DFT results

At the HSE06 level, CaPd4Ge2 (space group P4_2/mnm, tetragonal) shows a theoretical band-gap energy of 0.0 eV.

According to HSE06, the (110) surface of TaW5Mo4 (space group P4/mmm, tetragonal) (4.5 Å thick) has a theoretical band-gap energy of 0.0 eV.

At the HSE06 level, La3RuIn (space group P6_3/mmc, hexagonal) shows a theoretical band-gap energy of 0.0 eV.

At the HISS level, TaNb3S8 (space group Immm) (remark: doubtful: the cells may differ in a second way, such as a distortion that only some of them made, so their differences needn't come from the stated change) shows a theoretical band-gap energy of 0.0 eV.